First-principles data

Task: estimate the r2SCAN+rVV10 result for MoB (001) [I4₁/amd] grown on Au (100) [Fm3̄m].
Answer: W_sep 2.74 J/m², shortest interatomic distance across the interface 2.12 Å and ΔΦ (film relative to the substrate) -0.459 eV

Q: What does r2SCAN+rVV10 give for Fm-3m RbCl(110) on Pm-3m TlCl(110)?
A: The W_sep is 0.403 J/m², the shortest interatomic distance across the interface is 3.11 Å and the interfacial dipole shift is -0.717 eV.

Q: What does r2SCAN+rVV10 give for Sc(0001) on Ta2C(01−12) (anti-CdI2 structure)?
A: The W_sep is 3.68 J/m², the interfacial work of adhesion (bounded above by 2γ of the metal) is 3.00 J/m², the wetting angle θ is 0 ° and the film–substrate separation is 1.77 Å.

Task: estimate the r2SCAN+rVV10 result for CsAuCl₃ (001) [I4/mmm] grown on CaWO₄ (001) [I4₁/a].
Answer: W_sep 0.227 J/m², shortest interatomic distance across the interface 3.02 Å and interfacial dipole shift -0.953 eV

Q: What does r2SCAN+rVV10 give for R-3 La4Ti3O12(01-12) on P42/mnm TiO2(101)?
A: The W_sep is 1.79 J/m², the shortest interatomic distance across the interface is 1.82 Å and the interfacial dipole shift is -2.71 eV.

Task: estimate the r2SCAN+rVV10 result for LaSn₃ (100) [Pm3̄m] grown on ScAs (100) [Fm3̄m].
Answer: W_sep 1.15 J/m², shortest interatomic distance across the interface 2.88 Å and ΔΦ (film relative to the substrate) -1.05 eV

Task: estimate the r2SCAN+rVV10 result for the interface between Pt (111) and Li₂O (110) (antifluorite type) (remark: this method failed a lab check: a work of adhesion's change between two substrates).
Answer: W_sep 1.29 J/m², interfacial work of adhesion (bounded above by 2γ of the metal) 1.29 J/m² and wetting angle θ 113 °

Task: estimate the r2SCAN+rVV10 result for Al (110) [Fm3̄m] grown on CdSiAs₂ (110) [I4̄2d], fit 2 (remark: this method failed a lab check: work of separation).
Answer: W_sep 1.07 J/m²